formula & symmetry & method & result \\
\hline
Ta$_4$BTe$_8$ & Pbam & r2SCAN+rVV10 & resistivity–mean free path product 61.2 10⁻¹⁶ Ω m²; resistivity times electron mean free path along the axis where the product is smallest 26.6 10⁻¹⁶ Ω m²; resistivity times electron mean free path along the axis where the product is largest 216.3 10⁻¹⁶ Ω m²; spin polarization P of the electric current (P < 0 for minority spin) 0.00 % \\
MgSi & P2$_1$/m & r2SCAN meta-GGA & resistivity–mean free path product 31.1 10⁻¹⁶ Ω m²; resistivity times electron mean free path along the axis where the product is smallest 23.2 10⁻¹⁶ Ω m²; resistivity times electron mean free path along the axis where the product is largest 60.5 10⁻¹⁶ Ω m²; spin polarization P of the electric current (P < 0 for minority spin) 0.00 % \\
TaNiGe & Pnma & DFT (PBEsol) & resistivity–mean free path product 19.2 10⁻¹⁶ Ω m²; resistivity times electron mean free path along the axis where the product is smallest 14.1 10⁻¹⁶ Ω m²; resistivity times electron mean free path along the axis where the product is largest 23.9 10⁻¹⁶ Ω m²; spin polarization P of the electric current (P < 0 for minority spin) 0.00 % \\
Ti$_2$Ge$_3$Si & C222$_1$ & r2SCAN meta-GGA & resistivity–mean free path product 14.4 10⁻¹⁶ Ω m²; resistivity times electron mean free path along the axis where the product is smallest 12.1 10⁻¹⁶ Ω m²; resistivity times electron mean free path along the axis where the product is largest 16.3 10⁻¹⁶ Ω m²; spin polarization P of the electric current (P < 0 for minority spin) 0.00 % \\
FeGe$_2$ & I4/mcm & r2SCAN meta-GGA & resistivity–mean free path product 45.9 10⁻¹⁶ Ω m²; resistivity times electron mean free path along the axis where the product is smallest 44.7 10⁻¹⁶ Ω m²; resistivity times electron mean free path along the axis where the product is largest 46.6 10⁻¹⁶ Ω m²; spin polarization P of the electric current (P < 0 for minority spin) 0.00 % \\
Sc5TiN6 & C2/m & r2SCAN meta-GGA & resistivity–mean free path product 21.7 10⁻¹⁶ Ω m²; resistivity times electron mean free path along the axis where the product is smallest 19.4 10⁻¹⁶ Ω m²; resistivity times electron mean free path along the axis where the product is largest 23.3 10⁻¹⁶ Ω m²; spin polarization P of the electric current (P < 0 for minority spin) 0.00 % \\
cubic VSrO$_3$ & - & r2SCAN meta-GGA & resistivity–mean free path product 19.0 10⁻¹⁶ Ω m²; resistivity times electron mean free path along the axis where the product is smallest 19.0 10⁻¹⁶ Ω m²; resistivity times electron mean free path along the axis where the product is largest 19.0 10⁻¹⁶ Ω m²; spin polarization P of the electric current (P < 0 for minority spin) 100 % \\
NbScC$_2$ & R$\bar{3}$m & r2SCAN meta-GGA & resistivity–mean free path product 27.2 10⁻¹⁶ Ω m²; resistivity times electron mean free path along the axis where the product is smallest 26.3 10⁻¹⁶ Ω m²; resistivity times electron mean free path along the axis where the product is largest 29.1 10⁻¹⁶ Ω m²; spin polarization P of the electric current (P < 0 for minority spin) 0.00 % \\
Pa2SnSb3 & P-4m2 & r2SCAN meta-GGA & resistivity–mean free path product 22.2 10⁻¹⁶ Ω m²; resistivity times electron mean free path along the axis where the product is smallest 16.5 10⁻¹⁶ Ω m²; resistivity times electron mean free path along the axis where the product is largest 70.9 10⁻¹⁶ Ω m²; spin polarization P of the electric current (P < 0 for minority spin) 0.00 % \\
Al$_2$CaGe$_2$ & P$\bar{3}$m1 & r2SCAN meta-GGA & resistivity–mean free path product 225.7 10⁻¹⁶ Ω m²; resistivity times electron mean free path along the axis where the product is smallest 178.2 10⁻¹⁶ Ω m²; resistivity times electron mean free path along the axis where the product is largest 483.1 10⁻¹⁶ Ω m²; spin polarization P of the electric current (P < 0 for minority spin) 0.00 % \\
HoTe$_3$ & Cmcm & r2SCAN+rVV10 & resistivity–mean free path product 20.5 10⁻¹⁶ Ω m²; resistivity times electron mean free path along the axis where the product is smallest 13.3 10⁻¹⁶ Ω m²; spin polarization P of the electric current (P < 0 for minority spin) 0.00 % \\
LiSb$_2$Te$_4$ & R$\bar{3}$m & r2SCAN+D4 & resistivity–mean free path product 30.1 10⁻¹⁶ Ω m²; resistivity times electron mean free path along the axis where the product is smallest 25.0 10⁻¹⁶ Ω m²; resistivity times electron mean free path along the axis where the product is largest 51.4 10⁻¹⁶ Ω m²; spin polarization P of the electric current (P < 0 for minority spin) 0.00 % \\
AlTa$_3$C & Cmcm & r2SCAN meta-GGA & resistivity–mean free path product 18.7 10⁻¹⁶ Ω m²; resistivity times electron mean free path along the axis where the product is smallest 14.5 10⁻¹⁶ Ω m²; resistivity times electron mean free path along the axis where the product is largest 40.2 10⁻¹⁶ Ω m²; spin polarization P of the electric current (P < 0 for minority spin) 0.00 % \\